When vanadium replacing chromium in CrO3 [No. 40] (25% V substitution) is calculated with LDA+U, the net spin magnetic moment per cell is 1 μ_B and the largest on-site spin moment is 0.339 μ_B.
When a free-standing 2D crystal of ordered CrSiTe0.5S2.5 is calculated with DFT (LDA) (remark: not the ground state; doubtful), the EA is 4.70 eV.
When SnTi2Ba3O9 [No. 65] is calculated with SevenNet-0 (machine-learned potential), the atomic volume is 13.6 Å^3/atom.
When NiIrPd2Si8 [No. 10] is calculated with PET-OMat-S (machine-learned potential) (remark: doubtful: it relaxed to a cell whose proportions differ from the given one's by over 8%), the G_VRH is 28.57 GPa, the polycrystalline Young's modulus (Hill) is 80.16 GPa, the highest Γ-point phonon frequency of the simulation cell is 390.6 1/cm, the ν_VRH is 0.403, the polycrystalline longitudinal sound velocity is 5.320 km s⁻¹ and the aggregate shear-wave velocity VS is 2.145 km s⁻¹.
When ordered CdS0.6Te0.4 [No. 119] is calculated with DFT-PBE, the elastic tensor component C33 is 53.78 GPa and the elastic tensor component C44 is 20.57 GPa.
When Pb_In (site 5 of 5) in AlIn5P4As2 [No. 8] (1/15 substitution) is calculated with PBE+D3(BJ) (remark: doubtful: it includes the strain energy of another functional's geometry), the substitution energy is 1.28 eV.
When a thin (0001)-oriented layer of SiO2 (ca. 7 Å thick) is calculated with DFT (r2SCAN), the ionisation energy is 8.81 eV.
When the (10-11) surface of β-quartz-type BeF2 (13.3 Å thin film) is calculated with DFT-PBE (remark: doubtful: it includes the strain energy of another functional's geometry), the γ_surf is 0.65 J/m^2.